{"compound": "rutile (TiO₂)", "system": "V_O, charge +2", "method": "DFT (r2SCAN)", "remark": "such values missed their lab check, which had only other elements", "mean initial-state Ti 2p binding energy shift of 2 atoms at 2.2 Å from the defect centre, relative to the pristine crystal [eV]": -0.37, "Ti 2p XPS binding energy shift from the pristine host (initial-state approximation, one atom 2.3 Å away from the defect center) [eV]": -0.43}
{"compound": "tetragonal SrTiO₃", "space_group": "I4/mcm, #140", "system": "V_O, charge +2, on the O site with 2 Ti at 1.96 Å and 4 Sr at 2.76 Å", "method": "DFT (r2SCAN)", "remark": "such values missed their lab check, which had only other elements", "mean initial-state Ti 2p binding energy shift of 2 atoms at 2.1 Å from the defect centre, relative to the pristine crystal [eV]": -0.37, "mean initial-state Sr 3d binding energy shift of 2 atoms at 2.8 Å from the defect centre, relative to the pristine crystal [eV]": -0.18, "mean initial-state Sr 3d binding energy shift of 2 atoms at 2.9 Å from the defect centre, relative to the pristine crystal [eV]": -0.20}